Computed values

| Crystal | Space group | System | Method | Result |
|---|---|---|---|---|
| zirconium titanium vanadium nitride (ZrTi3V2N6) | Pmm2 | ε_biax = +1.6% in the (001) plane | GFN1-xTB (tight binding) | V/N 8.9 Å³/atom |
| YIn2AlO6 | R3 | - | r2SCAN | electron effective mass 0.33 m₀ |
| MgFeO2 | P4/mmm | - | PBE | formation energy from the elements -1.57 eV per atom |
| Bi2PbSnO6 | R-3 | - | PBE | static dielectric constant 55.3 |